Relaxed structures from a DFT study of Si on In's site at the P core of the perfect 60° dislocation in InP (F-43m)

They can include metastable forms and reference structures, such as a clean host or a free molecule. Learned potentials proposed many of the starting structures, and made any amorphous part.

The defect in the dipole's cell (In287P288Si, charge +2, net moment 0.9 μB), relaxed in r2SCAN:
576
Lattice="19.6787 -20.5315 -0.9592 23.5939 20.5315 0.4259 0 0 16.707" pbc="T T T"
P 25.756 -0.474 -0.336
P 23.923 -3.848 -0.056
In 19.053 -2.971 -0.069
In 26.34 -2.993 -0.051
P 16.708 -3.89 0.037
P 21.71 -7.256 0.125
P 29.089 -7.192 0.142
In 24.118 -6.409 0.094
P 31.575 -3.571 0.096
P 21.511 -17.529 0.208
In 23.964 -16.65 0.203
P 24.134 -14.086 0.225
In 26.581 -13.258 0.233
P 26.642 -10.672 0.195
In 21.779 -9.817 0.201
In 29.077 -9.805 0.222
In 16.917 -6.432 0.202
In 31.518 -6.228 0.196
In 16.805 -16.679 0.267
P 16.947 -14.123 0.334
In 19.343 -13.241 0.261
P 19.378 -10.683 0.26
P 11.516 -0.998 0.264
In 14.626 -9.873 0.392
P 14.563 -7.338 0.399
Si 12.005 -3.225 0.381
In 34.205 -2.895 0.409
P 12.244 -10.723 0.526
In 9.866 -6.655 0.61
P 42.143 -0.461 0.58
In 37.473 0.432 0.614
P 9.98 -4.125 0.727
P 35.001 -0.417 0.694
P 7.44 -7.306 0.75
P 38.002 2.954 0.767
In 5.367 -2.921 0.92
In 33.448 4.06 0.94
In 35.857 7.289 0.886
P 33.439 6.567 0.999
P 6.05 -0.431 1.128
In 1.318 0.471 1.101
P 31.09 3.179 1.07
In 31.03 10.696 1.099
In 8.562 0.385 1.155
P 9.206 2.892 1.2
In 28.665 7.358 1.174
P 28.632 9.887 1.202
In 11.786 3.624 1.31
P 11.771 6.257 1.269
P 26.316 6.426 1.304
In 14.19 7.21 1.329
P 14.208 9.823 1.262
P 21.489 9.815 1.342
In 16.646 10.671 1.327
In 23.886 10.695 1.305
P 16.729 13.255 1.328
P 23.959 13.254 1.341
In 26.351 14.155 1.29
In 26.45 3.88 1.361
P 19.116 6.394 1.389
In 21.522 7.254 1.372
In 19.176 14.093 1.365
P 19.409 16.656 1.433
P 26.562 16.707 1.388
In 21.867 17.549 1.433
P 14.953 -0.521 1.537
P 16.862 2.962 1.462
P 24.108 2.959 1.474
In 19.272 3.834 1.481
P 22.158 -0.462 1.733
P 29.318 -0.423 1.72
In 17.303 0.427 1.658
In 24.527 0.427 1.719
P 20.265 -3.848 2.043
In 22.656 -2.989 2.007
In 31.422 0.854 2.024
P 27.674 -3.806 2.074
In 15.467 -2.988 2.062
In 30.119 -2.898 2.123
P 25.372 -7.245 2.195
In 20.491 -6.4 2.206
In 27.796 -6.383 2.213
P 17.933 -17.566 2.348
In 20.35 -16.656 2.304
P 20.521 -14.098 2.346
In 22.937 -13.229 2.315
P 22.989 -10.664 2.292
P 30.277 -10.724 2.325
In 25.413 -9.819 2.277
P 18.109 -7.273 2.295
P 32.731 -7.163 2.308
P 13.107 -3.888 2.271
In 15.805 -13.238 2.436
In 18.191 -9.824 2.352
In 13.333 -6.46 2.444
P 15.809 -10.697 2.473
In 35.205 -6.39 2.454
P 35.395 -3.811 2.505
In 11.051 -9.928 2.631
In 37.914 -2.994 2.566
P 11.014 -7.413 2.703
P 38.569 -0.486 2.696
In 41.018 0.435 2.676
In 34.049 0.677 2.824
In 6.301 -6.437 2.859
In 8.852 -3.15 2.867
In 36.949 3.915 2.868
P 6.451 -3.899 2.954
P 34.556 3.16 3.007
P 37.014 6.442 2.96
In 32.257 7.371 3.102
P 2.456 -0.422 3.183
In 4.917 0.478 3.217
P 5.473 3.003 3.25
In 29.916 4.045 3.17
P 29.867 6.555 3.249
P 32.219 9.887 3.172
P 9.573 -0.711 3.271
In 7.981 3.8 3.284
P 8.102 6.381 3.287
In 10.565 7.191 3.345
In 13.005 10.745 3.336
In 27.451 10.729 3.302
P 13.146 2.864 3.418
P 15.456 6.381 3.436
In 25.116 7.283 3.396
P 17.865 9.816 3.422
P 25.074 9.834 3.385
In 20.286 10.67 3.432
P 27.499 13.271 3.361
In 22.786 14.117 3.437
In 13.607 0.307 3.51
P 27.645 3.008 3.454
In 15.568 3.802 3.518
P 22.737 6.397 3.463
In 17.88 7.243 3.468
P 20.37 13.236 3.451
P 23.022 16.675 3.514
In 25.441 17.594 3.487
P 20.517 2.967 3.589
In 22.899 3.842 3.551
P 25.757 -0.473 3.841
P 18.546 -0.448 3.787
In 20.926 0.427 3.792
In 28.076 0.496 3.771
P 23.922 -3.848 4.12
In 19.01 -2.973 4.095
In 26.339 -2.992 4.127
P 16.643 -3.869 4.185
P 21.707 -7.253 4.303
P 29.09 -7.19 4.32
In 24.116 -6.41 4.272
P 31.574 -3.57 4.274
P 21.513 -17.529 4.387
In 16.805 -16.678 4.446
In 23.967 -16.651 4.382
P 24.135 -14.086 4.404
In 26.582 -13.256 4.412
In 19.344 -13.238 4.44
P 19.377 -10.68 4.439
P 26.642 -10.671 4.374
In 21.778 -9.815 4.379
In 29.078 -9.803 4.401
In 16.897 -6.41 4.37
In 31.518 -6.226 4.373
P 11.449 -0.628 4.415
P 16.949 -14.122 4.515
P 14.524 -7.274 4.536
In 14.61 -9.82 4.551
In 12.061 -3.079 4.554
In 34.206 -2.895 4.587
P 12.246 -10.715 4.703
In 9.821 -6.628 4.808
P 42.146 -0.46 4.757
In 37.474 0.433 4.792
P 7.41 -7.334 4.933
P 9.818 -4.136 4.943
P 35.003 -0.416 4.871
P 38.002 2.955 4.944
In 5.402 -2.935 5.07
In 33.448 4.064 5.116
In 35.859 7.297 5.06
P 31.09 3.181 5.246
P 33.441 6.571 5.175
P 6.054 -0.443 5.302
In 8.565 0.396 5.331
In 1.323 0.47 5.277
In 31.015 10.678 5.277
P 9.216 2.901 5.375
P 11.774 6.263 5.446
In 28.659 7.349 5.351
P 14.21 9.831 5.44
P 28.618 9.875 5.379
In 11.795 3.626 5.478
In 26.448 3.876 5.537
P 26.31 6.421 5.481
In 14.191 7.219 5.508
In 21.525 7.256 5.549
P 21.491 9.817 5.518
In 16.648 10.677 5.505
In 23.889 10.696 5.48
P 16.73 13.259 5.505
P 23.963 13.254 5.515
In 19.177 14.095 5.542
In 26.356 14.155 5.462
P 26.585 16.704 5.549
P 16.863 2.969 5.638
P 19.119 6.396 5.566
P 19.411 16.658 5.609
In 21.868 17.55 5.611
P 14.934 -0.528 5.698
P 24.106 2.956 5.652
In 19.275 3.834 5.66
In 17.285 0.428 5.836
P 22.16 -0.462 5.913
P 29.318 -0.422 5.898
In 24.528 0.424 5.897
P 20.246 -3.844 6.207
In 22.642 -2.992 6.177
In 31.422 0.855 6.2
P 27.672 -3.806 6.252
In 15.503 -2.987 6.293
In 30.117 -2.898 6.3
P 25.37 -7.246 6.374
In 20.477 -6.395 6.379
In 27.795 -6.384 6.391
P 17.934 -17.565 6.526
In 20.352 -16.656 6.481
P 20.521 -14.097 6.524
In 22.939 -13.23 6.493
P 22.988 -10.664 6.47
P 30.278 -10.722 6.503
In 18.182 -9.814 6.525
In 25.413 -9.821 6.456
P 18.092 -7.262 6.463
P 32.732 -7.161 6.486
In 15.799 -13.217 6.604
P 15.793 -10.671 6.633
In 35.206 -6.388 6.632
P 13.216 -3.957 6.636
In 13.358 -6.481 6.667
P 35.398 -3.81 6.682
In 37.917 -2.993 6.744
In 11.046 -9.922 6.805
P 11.017 -7.411 6.871
P 38.572 -0.485 6.873
In 41.023 0.435 6.854
In 6.283 -6.446 7.04
In 34.049 0.679 7
In 36.949 3.919 7.044
In 8.783 -3.18 7.067
P 37.013 6.447 7.134
P 6.386 -3.91 7.158
P 34.557 3.162 7.182
In 29.915 4.043 7.347
In 32.256 7.368 7.279
P 32.216 9.882 7.349
P 9.521 -0.738 7.45
P 2.46 -0.427 7.359
In 4.922 0.467 7.392
P 5.479 2.994 7.425
P 29.866 6.552 7.425
In 7.986 3.8 7.459
P 8.105 6.381 7.465
In 10.567 7.193 7.521
In 13.006 10.748 7.514
In 27.444 10.723 7.48
P 27.483 13.262 7.542
P 13.141 2.865 7.593
P 27.643 3.006 7.632
P 15.454 6.38 7.613
P 22.735 6.395 7.641
In 17.88 7.241 7.645
In 25.114 7.279 7.574
P 17.866 9.815 7.599
P 25.067 9.83 7.563
In 20.287 10.67 7.608
P 20.371 13.236 7.627
In 22.788 14.116 7.612
In 13.589 0.308 7.664
In 15.564 3.801 7.695
In 22.899 3.841 7.729
P 23.031 16.673 7.685
In 25.455 17.588 7.651
P 20.516 2.968 7.768
In 28.075 0.494 7.949
P 18.544 -0.45 7.96
P 25.755 -0.474 8.02
In 20.923 0.429 7.968
P 23.91 -3.847 8.295
In 19.044 -2.97 8.292
In 26.331 -2.994 8.302
In 24.11 -6.408 8.447
P 16.692 -3.869 8.403
P 31.575 -3.571 8.45
P 21.698 -7.249 8.476
P 29.09 -7.194 8.497
P 11.42 -0.655 8.548
P 21.516 -17.534 8.562
In 16.802 -16.669 8.619
In 23.972 -16.66 8.557
P 24.138 -14.093 8.58
In 26.585 -13.264 8.592
In 19.339 -13.233 8.614
P 19.369 -10.674 8.612
P 26.643 -10.677 8.552
In 21.771 -9.812 8.553
In 29.078 -9.807 8.58
In 16.901 -6.411 8.558
In 31.518 -6.228 8.551
P 16.942 -14.11 8.685
In 14.617 -9.839 8.744
P 14.541 -7.303 8.752
In 12.068 -3.104 8.786
In 34.206 -2.894 8.763
P 12.244 -10.717 8.877
P 42.152 -0.463 8.934
In 9.822 -6.64 8.975
P 35.002 -0.415 9.047
In 37.474 0.434 8.967
P 7.408 -7.339 9.108
P 9.812 -4.15 9.121
P 38.002 2.957 9.119
In 35.856 7.296 9.236
In 5.363 -2.936 9.268
In 33.448 4.061 9.292
P 31.09 3.178 9.422
P 33.44 6.567 9.352
P 6.048 -0.45 9.485
In 8.565 0.392 9.516
In 1.331 0.464 9.455
In 28.657 7.346 9.528
In 31.011 10.674 9.453
P 9.215 2.896 9.553
P 11.774 6.26 9.624
P 14.21 9.829 9.618
P 28.615 9.871 9.556
In 26.345 14.15 9.643
In 11.793 3.624 9.657
In 26.446 3.873 9.715
P 19.115 6.391 9.743
P 26.308 6.418 9.659
In 14.19 7.216 9.686
In 21.52 7.251 9.727
P 21.486 9.812 9.696
In 16.648 10.675 9.683
In 23.883 10.692 9.658
P 23.953 13.25 9.694
P 16.732 13.258 9.682
In 19.179 14.094 9.719
P 26.555 16.699 9.737
P 16.856 2.961 9.814
P 24.103 2.955 9.831
In 19.267 3.828 9.838
P 19.418 16.657 9.785
In 21.879 17.547 9.785
P 14.921 -0.543 9.857
In 17.271 0.417 10.004
P 22.155 -0.464 10.091
P 29.318 -0.424 10.074
In 24.523 0.423 10.075
P 20.252 -3.845 10.41
P 27.672 -3.807 10.425
In 22.646 -2.992 10.364
In 31.422 0.852 10.377
P 25.369 -7.246 10.546
In 15.49 -2.998 10.481
In 30.117 -2.899 10.475
P 22.987 -10.664 10.641
In 25.411 -9.82 10.629
In 20.481 -6.397 10.562
In 27.794 -6.384 10.566
P 17.932 -17.564 10.696
In 20.35 -16.656 10.652
P 20.519 -14.098 10.694
In 22.936 -13.23 10.664
P 30.278 -10.732 10.682
In 18.183 -9.816 10.707
P 18.096 -7.264 10.65
P 32.732 -7.166 10.663
In 15.8 -13.224 10.788
P 15.797 -10.679 10.826
In 35.205 -6.391 10.808
In 13.353 -6.473 10.858
P 13.203 -3.948 10.901
P 35.398 -3.812 10.858
In 37.918 -2.994 10.917
In 11.047 -9.927 10.98
P 11.017 -7.417 11.044
P 38.571 -0.485 11.048
In 41.02 0.435 11.024
In 6.28 -6.448 11.212
In 8.778 -3.194 11.231
In 34.049 0.678 11.177
In 36.949 3.916 11.22
P 6.379 -3.912 11.34
P 37.013 6.444 11.309
P 34.556 3.161 11.36
P 2.465 -0.429 11.543
In 29.915 4.041 11.523
In 32.257 7.365 11.456
P 32.216 9.879 11.523
P 9.523 -0.755 11.623
In 4.935 0.46 11.58
P 5.477 2.989 11.606
In 7.986 3.78 11.644
P 8.106 6.366 11.647
P 29.866 6.55 11.602
In 10.568 7.179 11.704
P 25.064 9.827 11.74
In 13.005 10.742 11.693
In 27.44 10.72 11.657
P 27.479 13.259 11.719
In 13.568 0.284 11.818
P 13.137 2.849 11.77
P 27.644 3.006 11.808
P 15.451 6.372 11.79
P 22.73 6.391 11.819
In 17.875 7.236 11.822
In 25.109 7.276 11.751
P 17.863 9.811 11.777
In 20.283 10.667 11.786
P 20.368 13.233 11.805
In 22.784 14.114 11.792
In 25.448 17.589 11.844
P 20.509 2.961 11.946
In 15.556 3.791 11.872
In 22.891 3.836 11.907
P 23.026 16.672 11.87
P 18.526 -0.458 12.136
In 20.908 0.42 12.145
In 28.076 0.494 12.125
P 25.756 -0.475 12.196
P 23.925 -3.849 12.471
In 19.014 -2.977 12.483
In 26.34 -2.993 12.478
In 24.116 -6.411 12.623
P 16.651 -3.873 12.615
P 31.574 -3.572 12.626
P 21.511 -17.53 12.737
In 23.965 -16.652 12.73
P 26.641 -10.674 12.725
In 21.777 -9.817 12.729
P 21.707 -7.255 12.652
P 29.089 -7.193 12.672
In 16.901 -6.412 12.742
In 31.518 -6.228 12.726
In 16.804 -16.679 12.795
P 24.133 -14.088 12.753
In 26.58 -13.26 12.763
In 19.343 -13.24 12.789
P 19.376 -10.682 12.786
In 29.077 -9.806 12.753
P 11.415 -0.628 12.755
P 16.947 -14.123 12.861
In 14.614 -9.835 12.929
P 14.535 -7.293 12.946
In 34.206 -2.895 12.938
In 12.035 -3.075 13.026
P 12.246 -10.724 13.05
In 9.82 -6.648 13.144
P 42.145 -0.461 13.108
In 37.474 0.433 13.143
P 35.002 -0.417 13.224
P 7.406 -7.344 13.28
P 9.796 -4.157 13.295
P 38.001 2.955 13.296
In 35.859 7.29 13.412
In 5.38 -2.937 13.459
In 33.448 4.061 13.47
P 33.44 6.568 13.53
In 1.321 0.469 13.628
P 31.09 3.179 13.6
In 31.012 10.669 13.626
P 6.065 -0.454 13.68
In 8.61 0.343 13.711
P 9.21 2.864 13.744
In 28.657 7.345 13.703
P 28.615 9.87 13.732
In 11.784 3.584 13.84
P 11.772 6.233 13.805
P 26.308 6.418 13.835
P 14.207 9.818 13.795
In 23.882 10.69 13.836
In 26.347 14.15 13.821
In 26.446 3.874 13.891
P 19.11 6.382 13.92
In 14.184 7.202 13.864
In 21.515 7.247 13.905
P 21.485 9.809 13.873
In 16.644 10.669 13.86
P 23.955 13.249 13.873
P 16.728 13.253 13.859
In 19.175 14.092 13.896
P 26.568 16.7 13.923
P 16.844 2.943 13.992
P 24.104 2.955 14.005
In 19.256 3.818 14.016
P 19.41 16.655 13.963
In 21.868 17.549 13.963
P 14.887 -0.555 14.052
In 17.249 0.397 14.183
In 24.525 0.424 14.249
P 22.157 -0.465 14.262
P 29.318 -0.423 14.251
In 22.659 -2.991 14.534
P 20.271 -3.852 14.572
P 27.674 -3.806 14.604
In 31.422 0.853 14.553
P 25.372 -7.246 14.724
In 20.49 -6.403 14.736
In 27.796 -6.384 14.743
In 15.444 -2.988 14.703
In 30.119 -2.899 14.652
In 20.35 -16.656 14.831
In 22.937 -13.23 14.842
P 22.989 -10.665 14.82
In 25.412 -9.82 14.806
P 18.109 -7.278 14.82
P 32.731 -7.165 14.839
P 17.932 -17.566 14.875
P 20.52 -14.098 14.873
P 30.276 -10.729 14.855
In 18.191 -9.828 14.881
In 15.804 -13.238 14.96
P 15.807 -10.696 14.995
In 35.204 -6.391 14.984
P 35.395 -3.812 15.035
In 13.346 -6.504 15.063
In 37.914 -2.994 15.095
In 11.048 -9.95 15.154
P 11.014 -7.44 15.208
P 13.104 -3.956 15.21
P 38.569 -0.486 15.225
In 41.018 0.435 15.204
In 6.285 -6.458 15.386
In 8.789 -3.211 15.412
In 34.049 0.677 15.353
In 36.949 3.915 15.398
P 6.398 -3.922 15.537
P 34.556 3.16 15.537
P 37.013 6.442 15.489
In 32.254 7.364 15.634
P 2.45 -0.423 15.716
In 4.91 0.475 15.742
In 29.914 4.042 15.701
P 32.214 9.878 15.701
P 5.47 3 15.779
In 7.978 3.795 15.812
P 8.101 6.376 15.817
P 29.864 6.551 15.779
In 27.445 10.72 15.834
P 9.594 -0.814 15.868
In 10.565 7.184 15.87
In 25.113 7.278 15.927
P 25.068 9.829 15.918
In 13.004 10.743 15.866
P 27.484 13.26 15.897
P 13.103 2.775 15.967
P 27.643 3.007 15.985
P 15.438 6.341 15.967
P 22.734 6.394 15.994
In 17.864 7.221 15.998
P 17.858 9.799 15.953
In 20.279 10.661 15.962
P 20.366 13.229 15.982
In 22.782 14.113 15.968
P 23.02 16.672 16.045
In 25.44 17.592 16.016
In 13.581 0.214 16.08
P 20.515 2.965 16.12
In 15.533 3.751 16.052
In 22.897 3.84 16.081
P 18.54 -0.457 16.307
In 20.918 0.425 16.316
In 28.076 0.495 16.301
